{"compound": "monoclinic (P21/c) HfO2 with Gd on 6.25% of the cation sites, Si on 3.12% of the cation sites and compensating vacancies on 1.56% of the O sites", "system": "stress-free, one quasi-random Hf29Gd2SiO63 cell", "method": "LDA", "remark": "not checked against measurements", "pseudocubic lattice parameter, shortest axis [angstrom]": 5.072, "intermediate-length cell edge in the pseudocubic setting [angstrom]": 5.146, "length of the longest pseudocubic cell edge [angstrom]": 5.250}
{"compound": "co-substituted orthorhombic HfO₂ (space group Pbcn, No. 60) with 12.5% Sc occupancy of the cation sites and 6.25% F occupancy of the anion sites", "system": "unstressed, disorder represented by a single Hf₂₈Sc₄O₆₀F₄ quasirandom cell", "method": "r2SCAN+rVV10", "remark": "not checked against measurements", "pseudocubic lattice parameter, shortest axis [angstrom]": 4.899, "intermediate-length cell edge in the pseudocubic setting [angstrom]": 5.212, "length of the longest pseudocubic cell edge [angstrom]": 5.712}
{"compound": "tetragonal (P42/nmc) Hf0.5Zr0.5O2 with Sc on 6.25% of the cation sites and compensating vacancies on 1.56% of the O sites", "system": "clamped to the polar phase's (001) plane at 0% biaxial strain, in its own lowest orientation, one quasi-random Hf15Zr15Sc2O63 cell", "method": "PBEsol", "remark": "not checked against measurements", "pseudocubic lattice parameter, shortest axis [angstrom]": 5.034, "intermediate-length cell edge in the pseudocubic setting [angstrom]": 5.053, "length of the longest pseudocubic cell edge [angstrom]": 5.233}
{"compound": "lanthanum- and fluorine-doped tetragonal ZrO₂ (space group P42/nmc) with La on 6.25% of the cation sites and F on 3.12% of the anion sites", "system": "unstressed, disorder represented by a single Zr₃₀La₂O₆₂F₂ quasirandom cell", "method": "HSE06", "remark": "not checked against measurements", "pseudocubic lattice parameter, shortest axis [angstrom]": 5.116, "intermediate-length cell edge in the pseudocubic setting [angstrom]": 5.131, "length of the longest pseudocubic cell edge [angstrom]": 5.240}